Relaxed structures from a DFT study of S on C's site at the perfect screw dislocation in SiC (F-43m)

They can include metastable forms and reference structures, such as a clean host or a free molecule. Learned potentials proposed many of the starting structures, and made any amorphous part.

The defect in the dipole's cell (C287SSi288, charge +2), relaxed in r2SCAN:
576
Lattice="16.3671 -15.1168 1.5399 15.8743 15.1168 -1.5401 0 0 12.3218" pbc="T T T"
Si 23.151 7.876 -0.746
C 10.642 7.185 -0.565
C 21.358 7.28 -0.589
Si 10.643 5.298 -0.517
Si 12.424 7.826 -0.461
Si 19.55 10.428 -0.459
C 14.234 4.708 -0.382
C 19.579 4.762 -0.439
Si 16.007 5.358 -0.377
C 15.999 7.245 -0.409
Si 17.777 7.893 -0.438
C 12.42 9.715 -0.431
C 17.769 9.781 -0.396
Si 14.197 10.363 -0.362
Si 14.259 2.821 -0.273
C 14.174 12.25 -0.25
Si 15.941 12.91 -0.22
C 10.921 -0.394 0.048
Si 31.357 0.309 0.023
C 15.884 14.796 -0.024
Si 4.426 0.369 0.069
Si 23.058 0.451 0.07
C 19.768 -2.811 0.31
Si 10.875 -2.281 0.296
C 4.375 2.249 0.298
Si 27.704 2.797 0.331
Si 21.533 -2.163 0.375
C 25.917 2.124 0.421
C 9.127 -2.99 0.523
Si 6.149 2.865 0.504
Si 9.094 -4.816 0.602
C 6.144 4.753 0.584
C 23.402 -5.35 0.671
Si 24.06 5.356 0.699
C 24.064 7.236 0.739
C 7.284 -5.361 0.842
Si 7.938 5.332 0.817
C 7.944 7.224 0.773
Si 25.193 -4.774 0.928
C 22.258 4.792 0.922
Si 9.74 7.814 0.933
C 25.18 -2.849 1.014
Si 22.248 2.942 1.008
Si 20.459 7.914 0.988
C 20.459 9.801 1.036
Si 5.423 -2.135 1.145
C 8.27 -0.463 1.12
C 9.804 2.142 1.074
C 11.552 4.68 1.067
Si 13.33 5.324 1.133
Si 18.679 5.388 1.11
C 13.322 7.213 1.096
C 18.678 7.273 1.084
Si 15.1 7.859 1.132
Si 11.524 10.334 1.097
C 3.65 -2.798 1.203
Si 26.968 -2.262 1.227
C 20.492 2.252 1.212
Si 11.574 2.791 1.177
C 16.906 4.738 1.172
C 15.09 9.747 1.17
Si 16.867 10.398 1.17
C 15.161 2.194 1.304
Si 16.923 2.852 1.279
C 16.838 12.284 1.285
C 26.877 -0.381 1.484
C 18.744 -0.293 1.533
Si 9.946 0.264 1.461
Si 15.218 0.308 1.508
Si 20.47 0.363 1.452
C 13.47 -0.352 1.555
C 5.318 -0.256 1.577
Si 1.759 0.34 1.551
Si 28.679 0.284 1.56
Si 13.515 -2.236 1.746
C 15.415 -12.921 1.75
Si 17.184 -12.264 1.773
C 17.08 -2.834 1.766
Si 18.839 -2.177 1.782
C 28.608 2.163 1.813
Si 3.478 2.874 1.841
C 17.157 -10.378 1.879
Si 13.582 -9.788 1.917
Si 18.933 -9.734 1.941
Si 15.347 -7.256 1.919
C 15.335 -5.37 1.882
Si 17.108 -4.721 1.881
C 11.753 -2.889 1.852
C 11.796 -10.437 1.982
C 13.567 -7.904 1.955
C 18.926 -7.846 1.967
C 20.706 -5.318 2.017
Si 11.763 -4.771 1.958
Si 8.181 -2.249 2.01
Si 9.985 -7.281 2.122
Si 20.708 -7.212 2.065
C 9.985 -5.406 2.122
Si 22.495 -4.703 2.148
C 22.506 -2.792 2.051
Si 6.999 0.443 2.106
C 7.054 2.307 2.097
Si 24.979 2.82 2.112
C 24.98 4.701 2.163
Si 23.154 7.886 2.334
Si 6.376 -4.692 2.445
C 8.859 4.693 2.429
C 26.111 -5.421 2.476
C 6.385 -2.793 2.54
Si 23.099 0.463 2.528
C 23.171 2.324 2.505
Si 8.86 2.8 2.495
Si 21.354 5.407 2.503
C 10.64 7.197 2.515
C 21.36 7.283 2.494
Si 24.298 -2.261 2.589
C 19.579 4.765 2.641
Si 10.646 5.306 2.563
Si 12.423 7.83 2.619
Si 17.776 7.891 2.642
C 12.415 9.72 2.65
Si 19.548 10.423 2.621
C 27.88 -2.894 2.746
Si 19.584 2.885 2.747
C 14.23 4.703 2.699
Si 16.004 5.355 2.703
C 15.998 7.242 2.671
C 17.768 9.777 2.684
Si 14.194 10.365 2.719
Si 2.731 -2.175 2.808
Si 29.648 -2.239 2.848
C 12.479 2.158 2.78
C 17.825 2.228 2.839
Si 14.25 2.814 2.807
C 14.167 12.254 2.832
Si 15.937 12.911 2.862
C 29.603 -0.352 3.043
C 21.427 -0.255 3.021
Si 12.529 0.277 3.044
Si 17.859 0.343 3.036
C 10.729 -0.377 3.132
C 2.632 -0.292 3.058
C 16.12 -0.321 3.076
Si 26.075 0.272 3.142
Si 31.358 0.309 3.085
Si 4.368 0.359 3.141
C 15.873 14.797 3.059
C 18.078 -12.891 3.291
Si 14.512 -12.296 3.325
C 14.417 -2.866 3.302
Si 16.175 -2.207 3.27
C 14.48 -10.411 3.432
Si 16.259 -9.76 3.428
C 18.015 -5.338 3.449
Si 14.437 -4.751 3.414
C 19.766 -2.8 3.388
Si 10.832 -2.252 3.376
Si 21.53 -2.139 3.441
C 4.373 2.25 3.379
Si 27.705 2.803 3.416
C 19.829 -10.358 3.489
C 16.246 -7.873 3.46
Si 12.671 -7.281 3.513
Si 18.024 -7.228 3.49
C 12.665 -5.4 3.483
Si 19.792 -4.696 3.51
C 24.393 -0.461 3.47
C 25.929 2.147 3.52
Si 10.897 -9.8 3.57
Si 21.609 -9.731 3.629
C 10.89 -7.923 3.616
C 21.608 -7.847 3.638
C 9.045 -2.82 3.6
Si 6.137 2.92 3.595
C 23.406 -5.366 3.748
Si 9.064 -4.74 3.679
C 6.139 4.781 3.671
Si 23.399 -7.257 3.797
Si 24.055 5.353 3.775
C 24.062 7.234 3.816
C 7.279 -5.343 3.923
Si 7.942 5.336 3.899
C 7.945 7.226 3.854
Si 25.216 -4.831 3.988
C 22.258 4.77 4.008
Si 9.741 7.811 4.026
C 25.251 -2.997 4.066
Si 22.252 2.896 4.08
C 11.546 4.671 4.148
Si 20.455 7.914 4.068
C 20.451 9.795 4.118
Si 5.424 -2.157 4.223
C 9.785 2.115 4.177
Si 13.327 5.319 4.214
Si 18.676 5.388 4.189
C 13.321 7.209 4.175
C 18.675 7.271 4.165
Si 15.1 7.858 4.212
C 15.091 9.747 4.249
Si 11.524 10.331 4.186
Si 16.869 10.398 4.25
C 3.649 -2.808 4.281
Si 27.002 -2.285 4.297
C 20.487 2.256 4.29
Si 11.564 2.777 4.265
C 16.904 4.738 4.252
C 15.159 2.193 4.381
Si 16.92 2.853 4.356
C 16.841 12.286 4.363
Si 20.512 0.38 4.508
C 13.466 -0.355 4.602
C 27.046 -0.393 4.552
C 5.26 -0.291 4.634
C 18.767 -0.285 4.608
Si 1.757 0.34 4.641
Si 15.21 0.306 4.568
Si 28.747 0.281 4.63
Si 6.98 0.416 4.622
Si 9.899 0.239 4.72
C 15.414 -12.923 4.828
C 17.082 -2.831 4.85
Si 13.51 -2.24 4.814
Si 17.183 -12.267 4.851
C 11.748 -2.895 4.909
Si 18.841 -2.171 4.859
C 28.623 2.163 4.891
Si 3.477 2.873 4.925
C 17.156 -10.381 4.959
Si 13.582 -9.786 4.999
Si 18.932 -9.738 5.021
C 13.569 -7.902 5.037
C 18.923 -7.851 5.047
Si 15.347 -7.255 5.001
C 15.336 -5.369 4.965
Si 11.761 -4.776 5.026
Si 17.109 -4.72 4.962
C 11.8 -10.431 5.066
Si 20.704 -7.222 5.143
C 20.698 -5.331 5.094
C 22.485 -2.828 5.106
Si 9.982 -7.284 5.184
C 9.981 -5.408 5.17
Si 22.483 -4.724 5.215
C 24.385 -0.476 5.152
C 7.043 2.238 5.155
Si 24.964 2.812 5.171
C 24.968 4.697 5.243
Si 8.174 -2.3 5.267
Si 23.15 7.878 5.414
Si 6.366 -4.705 5.534
Si 24.285 -2.315 5.467
C 8.85 4.686 5.509
C 26.111 -5.423 5.573
C 6.366 -2.82 5.643
C 8.263 -0.471 5.608
C 23.157 2.256 5.583
Si 8.839 2.792 5.574
Si 10.643 5.297 5.644
Si 21.349 5.414 5.57
C 10.642 7.184 5.596
C 21.356 7.285 5.57
C 19.576 4.765 5.721
Si 12.424 7.824 5.7
Si 17.777 7.893 5.723
C 12.42 9.713 5.73
Si 19.551 10.428 5.703
C 27.874 -2.896 5.845
Si 19.577 2.885 5.82
C 14.234 4.707 5.78
Si 16.007 5.358 5.784
C 15.999 7.244 5.753
C 17.77 9.781 5.765
Si 14.197 10.362 5.799
Si 2.736 -2.169 5.888
Si 29.646 -2.244 5.936
C 12.498 2.162 5.862
C 17.819 2.227 5.917
Si 14.259 2.821 5.888
C 14.175 12.25 5.911
Si 15.942 12.909 5.941
Si 26.028 0.253 6.027
Si 23.063 0.44 6.037
C 29.603 -0.356 6.143
C 2.662 -0.286 6.143
C 21.363 -0.292 6.109
Si 12.614 0.277 6.122
Si 17.844 0.342 6.102
C 15.884 14.796 6.136
C 10.921 -0.394 6.209
C 16.1 -0.321 6.15
Si 31.358 0.308 6.178
Si 4.426 0.368 6.23
Si 16.167 -2.206 6.349
C 18.076 -12.891 6.372
Si 14.517 -12.293 6.404
C 14.407 -2.862 6.382
C 14.483 -10.41 6.513
Si 16.26 -9.76 6.508
C 16.246 -7.875 6.541
C 18.013 -5.342 6.529
Si 14.432 -4.749 6.494
C 19.763 -2.812 6.47
Si 10.875 -2.281 6.457
Si 21.523 -2.167 6.506
C 4.375 2.248 6.459
Si 27.694 2.789 6.481
C 19.828 -10.358 6.57
Si 10.889 -9.797 6.647
Si 12.666 -7.279 6.593
Si 18.023 -7.231 6.57
C 12.657 -5.394 6.564
Si 19.787 -4.706 6.588
C 25.903 2.119 6.572
Si 21.607 -9.727 6.719
C 10.88 -7.912 6.697
C 21.607 -7.843 6.722
C 9.127 -2.99 6.684
Si 6.149 2.864 6.665
C 6.143 4.752 6.745
C 23.4 -5.359 6.828
Si 9.094 -4.816 6.762
Si 23.4 -7.258 6.878
Si 24.061 5.36 6.853
C 7.943 7.223 6.934
C 24.064 7.238 6.9
C 7.283 -5.359 7.003
Si 7.938 5.33 6.978
Si 25.195 -4.797 7.059
C 25.183 -2.857 7.121
Si 22.236 2.961 7.136
C 22.254 4.803 7.076
Si 9.74 7.812 7.093
Si 20.46 7.913 7.15
C 9.804 2.142 7.236
C 11.552 4.681 7.229
C 18.678 7.272 7.246
C 20.459 9.801 7.198
Si 5.423 -2.135 7.306
C 8.27 -0.463 7.282
Si 11.574 2.792 7.339
C 16.907 4.738 7.334
Si 13.33 5.324 7.295
Si 18.679 5.388 7.272
C 13.322 7.212 7.258
Si 15.1 7.859 7.294
C 15.09 9.747 7.331
Si 11.524 10.332 7.256
Si 16.867 10.397 7.332
C 3.65 -2.798 7.364
Si 26.974 -2.267 7.378
C 20.484 2.253 7.366
Si 16.923 2.853 7.441
C 16.837 12.284 7.447
C 15.162 2.194 7.466
C 26.871 -0.377 7.61
Si 9.946 0.264 7.623
Si 20.426 0.364 7.579
C 13.469 -0.352 7.717
C 5.318 -0.256 7.738
C 18.721 -0.298 7.685
Si 1.759 0.34 7.711
Si 15.216 0.308 7.67
Si 28.702 0.284 7.694
C 15.414 -12.923 7.909
Si 17.183 -12.266 7.933
C 17.078 -2.836 7.928
Si 13.515 -2.236 7.908
Si 18.834 -2.181 7.94
C 17.155 -10.38 8.039
C 15.334 -5.372 8.043
Si 17.106 -4.723 8.042
C 11.753 -2.889 8.013
C 28.607 2.162 7.969
Si 3.479 2.874 8.002
C 11.792 -10.441 8.142
Si 13.579 -9.791 8.076
Si 18.931 -9.738 8.102
C 13.566 -7.906 8.115
C 18.923 -7.85 8.128
Si 15.346 -7.258 8.08
Si 11.763 -4.771 8.118
Si 20.703 -7.223 8.226
C 20.695 -5.329 8.178
C 22.485 -2.822 8.206
Si 8.181 -2.249 8.171
Si 24.985 2.824 8.237
Si 9.984 -7.28 8.281
C 9.985 -5.405 8.282
Si 22.479 -4.746 8.305
Si 6.999 0.443 8.268
C 7.054 2.307 8.258
C 24.979 4.701 8.321
Si 22.925 0.569 8.491
Si 23.154 7.885 8.495
C 26.107 -5.416 8.633
Si 6.377 -4.692 8.607
C 23.158 2.36 8.644
C 8.859 4.694 8.591
C 6.385 -2.793 8.702
Si 24.271 -2.504 8.661
Si 8.86 2.8 8.656
Si 10.646 5.308 8.725
Si 21.356 5.405 8.667
C 10.638 7.201 8.678
C 21.361 7.281 8.656
C 19.581 4.763 8.804
C 15.998 7.242 8.833
Si 12.422 7.831 8.781
Si 17.776 7.891 8.804
C 12.413 9.722 8.811
C 17.768 9.777 8.845
Si 19.549 10.422 8.783
C 27.877 -2.891 8.904
C 12.48 2.159 8.942
Si 19.586 2.884 8.911
C 14.23 4.702 8.86
Si 16.005 5.355 8.865
Si 14.193 10.366 8.88
Si 2.731 -2.175 8.969
Si 29.652 -2.239 9.007
C 17.828 2.227 9.001
Si 14.251 2.814 8.97
C 14.165 12.256 8.993
Si 15.937 12.912 9.024
C 29.6 -0.35 9.2
C 2.632 -0.292 9.219
C 16.12 -0.322 9.238
C 21.397 -0.258 9.153
Si 12.53 0.277 9.206
Si 17.857 0.342 9.202
Si 31.361 0.31 9.244
C 15.871 14.798 9.221
C 10.73 -0.377 9.294
Si 4.368 0.359 9.302
Si 26.298 0.38 9.257
Si 16.175 -2.207 9.433
C 18.078 -12.891 9.451
Si 14.516 -12.295 9.482
C 14.418 -2.866 9.464
C 19.767 -2.801 9.55
Si 10.833 -2.252 9.537
C 4.373 2.25 9.541
C 14.479 -10.411 9.593
C 19.829 -10.359 9.65
Si 16.259 -9.76 9.588
C 16.245 -7.873 9.621
C 12.665 -5.399 9.644
C 18.014 -5.339 9.61
Si 14.437 -4.75 9.575
Si 21.526 -2.149 9.605
Si 27.73 2.832 9.575
Si 10.897 -9.796 9.725
Si 12.671 -7.281 9.673
Si 18.024 -7.23 9.652
Si 19.789 -4.7 9.675
S 24.339 -0.421 9.726
C 25.943 2.173 9.661
Si 21.609 -9.733 9.79
C 10.89 -7.922 9.776
C 21.607 -7.848 9.799
Si 9.065 -4.74 9.84
C 9.045 -2.82 9.761
Si 6.138 2.92 9.756
C 6.139 4.782 9.833
C 23.405 -5.369 9.912
Si 24.057 5.35 9.936
Si 23.4 -7.264 9.96
C 7.945 7.229 10.018
C 24.063 7.231 9.977
C 7.279 -5.343 10.085
Si 7.942 5.337 10.061
Si 25.222 -4.848 10.161
C 25.237 -2.99 10.231
C 22.262 4.764 10.174
Si 9.74 7.815 10.192
Si 20.456 7.911 10.231
C 9.785 2.115 10.338
Si 22.254 2.89 10.262
C 11.546 4.672 10.309
C 13.32 7.21 10.336
C 18.676 7.27 10.326
C 20.452 9.793 10.279
Si 11.522 10.333 10.35
C 3.649 -2.809 10.443
Si 5.424 -2.157 10.384
Si 11.564 2.777 10.426
C 16.906 4.737 10.414
Si 13.327 5.32 10.375
Si 18.678 5.386 10.353
Si 15.1 7.859 10.373
C 15.09 9.747 10.409
Si 16.868 10.399 10.411
Si 27.013 -2.287 10.456
C 15.162 2.193 10.543
C 20.493 2.251 10.453
Si 16.923 2.852 10.52
C 16.841 12.287 10.524
C 27.053 -0.38 10.724
Si 15.214 0.306 10.733
Si 20.523 0.376 10.685
C 13.468 -0.355 10.765
C 5.26 -0.291 10.795
C 18.775 -0.286 10.77
Si 1.756 0.34 10.803
Si 28.772 0.288 10.803
Si 6.98 0.416 10.783
Si 9.899 0.239 10.881
C 15.415 -12.922 10.987
Si 17.185 -12.266 11.012
C 17.085 -2.83 11.011
Si 13.511 -2.24 10.976
Si 18.845 -2.171 11.027
C 17.156 -10.38 11.119
C 15.337 -5.367 11.126
Si 17.11 -4.719 11.125
C 11.749 -2.895 11.07
C 28.627 2.17 11.051
Si 3.478 2.874 11.086
C 11.805 -10.417 11.226
Si 13.589 -9.778 11.16
Si 18.933 -9.737 11.182
C 13.571 -7.898 11.198
C 18.924 -7.85 11.208
Si 15.349 -7.252 11.162
Si 11.761 -4.776 11.187
Si 9.983 -7.284 11.344
Si 20.705 -7.222 11.306
C 9.982 -5.408 11.331
C 20.699 -5.33 11.256
C 22.49 -2.823 11.278
C 7.043 2.239 11.316
Si 22.482 -4.726 11.384
Si 8.174 -2.301 11.428
Si 24.962 2.815 11.36
C 24.972 4.696 11.405
C 24.415 -0.498 11.585
C 26.107 -5.414 11.748
Si 6.366 -4.707 11.695
Si 24.29 -2.374 11.709
Si 8.839 2.792 11.735
C 8.85 4.687 11.67
Si 21.353 5.407 11.738
C 6.366 -2.821 11.804
C 8.263 -0.472 11.769
C 23.17 2.235 11.761
C 27.869 -2.892 12.005
Si 2.736 -2.169 12.048
C 12.498 2.162 12.022
Si 19.585 2.881 11.99
Si 29.645 -2.24 12.101
C 17.825 2.226 12.08
C 29.602 -0.353 12.318
C 2.662 -0.285 12.303
C 16.109 -0.32 12.314
C 21.375 -0.294 12.279
Si 12.614 0.277 12.283
Si 17.859 0.341 12.271
Si 26.082 0.274 12.261
C 18.076 -12.89 12.533
C 14.409 -2.861 12.543
Si 16.171 -2.205 12.511
Si 14.524 -12.288 12.566
C 14.486 -10.406 12.673
C 19.829 -10.356 12.731
Si 16.263 -9.757 12.669
C 16.248 -7.873 12.702
Si 18.025 -7.229 12.732
C 12.657 -5.393 12.725
C 18.015 -5.341 12.69
Si 14.433 -4.747 12.656
Si 10.892 -9.794 12.812
Si 12.667 -7.277 12.755
Si 19.791 -4.702 12.754
Si 21.608 -9.724 12.881
C 10.881 -7.91 12.858
C 21.608 -7.839 12.884
Si 23.401 -7.249 13.043
